Simulation summary

Q: What does r²SCAN+DMFT at 1200 K, paramagnetic give for Ge₂V₂O₇ (space group C2/c, #15) (double counting: following, bands: r2scan, kelvin: 1200)?
A: The paramagnetic DMFT band gap is 1.65 eV, the largest long-lived local moment of the paramagnet along a single axis from dynamical mean-field theory is 1.95 Bohr magnetons and the maximum instantaneous local moment along a single axis (DMFT) is 2.14 Bohr magnetons.

Task: estimate the r²SCAN+DMFT at 600 K with a fixed double counting, paramagnetic result for CaCu5-type YNi₅ (double counting: fixed, kelvin: 600).
Answer: paramagnetic DMFT band gap 0.0 eV, largest long-lived local moment of the paramagnet along a single axis from dynamical mean-field theory 0.15 Bohr magnetons and maximum instantaneous local moment along a single axis (DMFT) 1.01 Bohr magnetons
When YNi5 (Haucke compound, P6/mmm) is measured, the band gap is 0 eV (a metal, no gap).

Task: estimate the PBEsol+DMFT at 600 K with a fixed double counting, paramagnetic result for G-phase Hf₆Co₁₆Si₇.
Answer: paramagnetic DMFT band gap 0.0 eV, correlation-induced mass enhancement calculated with DMFT 1.41, DMFT Sommerfeld coefficient per mole of formula units 106.1 mJ/(mol K²), maximum instantaneous local moment along a single axis (DMFT) 1.41 Bohr magnetons and largest long-lived local moment of the paramagnet along a single axis from dynamical mean-field theory 0.25 Bohr magnetons

Q: What does r²SCAN+DMFT at 600 K with a fixed double counting, paramagnetic give for ScMn2B2 (space group I4/mmm)?
A: The paramagnetic DMFT band gap is 0.0 eV, the maximum instantaneous local moment along a single axis (DMFT) is 2.06 Bohr magnetons and the local magnetic moment at long times in dynamical mean-field theory is 0.83 Bohr magnetons.